Q: What does r2SCAN+rVV10 give for the reaction N-H* + SiH3(NEt2) → N-SiH3* + HNEt2 (first ligand exchange) on β-Si3N4(0001) with 6.0 NH2 and 6.0 NH per nm² (1.50 nm² cell) (remark: charges from the smooth valence density)?
A: The q_Bader(reacting H) at the TS is 0.49 e and the q_Bader(reacting Si) at the TS is 2.75 e.

Q: What does r2SCAN+rVV10 give for the reaction O-H* + O-Ti(OH)3* → (O)2Ti(OH)2* + H2O (condensation; following O-H* + TiCl4 → O-TiCl3* + HCl and then O-TiCl3* + H2O → O-TiCl2(OH)* + HCl and then O-TiCl2(OH)* + H2O → O-TiCl(OH)2* + HCl and then O-TiCl(OH)2* + H2O → O-Ti(OH)3* + HCl; the grafted Ti is bonded to one O and two OH of the surface) on hydroxylated α-Al₂O₃(0001) with 15.3 bridging OH per nm² (1.37 nm² supercell) (remark: charges from the smooth valence density)?
A: The q_Bader(reacting H) at the TS is 0.63 e and the q_Bader(reacting Ti) at the TS is 2.31 e.